{"formula": "GaGeTe", "sg": "R-3m", "case": "neutral Te-on-Ge antisite, 24-atom cell", "xc": "r2SCAN+D3(BJ)", "average outward displacement of the defect's nearest neighbors [Å]": 0.307, "greatest distance moved by any host atom [Å]": 0.346}
{"formula": "GeSi7", "sg": "R3, #146", "case": "neutral Si-on-Ge antisite, 32-atom cell", "xc": "PBEsol", "average outward displacement of the defect's nearest neighbors [Å]": -0.049, "greatest distance moved by any host atom [Å]": 0.062}
{"formula": "MnZnO2", "sg": "P1", "case": "neutral Zn vacancy (site 2 of 2), 32-atom cell", "xc": "PBE", "average outward displacement of the defect's nearest neighbors [Å]": 0.347, "greatest distance moved by any host atom [Å]": 0.403}
{"formula": "In2GaAlP4", "sg": "Pmm2, #25", "case": "neutral Ga vacancy, 32-atom cell", "xc": "PBE", "average outward displacement of the defect's nearest neighbors [Å]": -0.061, "greatest distance moved by any host atom [Å]": 0.100}
{"formula": "InGaSb2", "sg": "P3m1, #156", "case": "neutral Sb-on-In antisite, 36-atom cell", "xc": "PBEsol", "average outward displacement of the defect's nearest neighbors [Å]": 0.120, "greatest distance moved by any host atom [Å]": 0.164}
{"formula": "zinc-blende SnC", "case": "neutral Sn vacancy, 32-atom cell", "xc": "PBE", "average outward displacement of the defect's nearest neighbors [Å]": 0.225, "greatest distance moved by any host atom [Å]": 0.225}
{"formula": "W4GeSi7", "sg": "Amm2", "case": "neutral Si vacancy (site 4 of 5), 36-atom cell", "xc": "r2SCAN", "average outward displacement of the defect's nearest neighbors [Å]": -0.029, "greatest distance moved by any host atom [Å]": 0.174}
{"formula": "Hf2ZrS4Se2", "sg": "C2/m, #12", "case": "neutral Se vacancy, 27-atom cell", "xc": "PBE+D3(BJ)", "average outward displacement of the defect's nearest neighbors [Å]": 0.291, "greatest distance moved by any host atom [Å]": 0.294}
{"formula": "SiO2", "sg": "Cm, #8", "case": "neutral O vacancy (site 8 of 14), 36-atom cell", "xc": "PBE", "average outward displacement of the defect's nearest neighbors [Å]": -0.349, "greatest distance moved by any host atom [Å]": 0.392}
{"formula": "antifluorite Mg2Ge", "sg": "Fm-3m, #225", "case": "neutral Ge-on-Mg antisite, 24-atom cell", "xc": "PBEsol", "average outward displacement of the defect's nearest neighbors [Å]": 0.003, "greatest distance moved by any host atom [Å]": 0.012}
{"formula": "NaLiTaNbO6", "sg": "R3, #146", "case": "neutral Li vacancy, 40-atom cell", "xc": "PBEsol", "average outward displacement of the defect's nearest neighbors [Å]": 0.091, "greatest distance moved by any host atom [Å]": 0.140}
{"formula": "Pb2HfTiO6", "sg": "Pmm2, #25", "case": "neutral Ti-on-Pb antisite, 30-atom cell", "xc": "PBEsol", "average outward displacement of the defect's nearest neighbors [Å]": -0.077, "greatest distance moved by any host atom [Å]": 0.687}
{"formula": "LiNbO3-type LiTaO3", "case": "neutral Ta vacancy, 40-atom cell", "xc": "PBEsol", "average outward displacement of the defect's nearest neighbors [Å]": 0.260, "greatest distance moved by any host atom [Å]": 0.713}
{"formula": "RuCoAl12", "sg": "Amm2, #38", "case": "neutral Al vacancy (next to 9 Al and 2 Ru), 28-atom cell", "xc": "PBE", "average outward displacement of the defect's nearest neighbors [Å]": -0.056, "greatest distance moved by any host atom [Å]": 0.206}
{"formula": "Hf3Ti3N4O6", "sg": "Cm, #8", "case": "neutral Hf vacancy (site 1 of 3), 48-atom cell", "xc": "PBEsol", "average outward displacement of the defect's nearest neighbors [Å]": 0.104, "greatest distance moved by any host atom [Å]": 0.247}
{"formula": "Sr2PdO3", "sg": "Immm, #71", "case": "neutral Pd vacancy, under +3.6% of biaxial strain in the (001) plane, 30-atom cell", "xc": "PBE", "average outward displacement of the defect's nearest neighbors [Å]": 0.192, "greatest distance moved by any host atom [Å]": 0.229}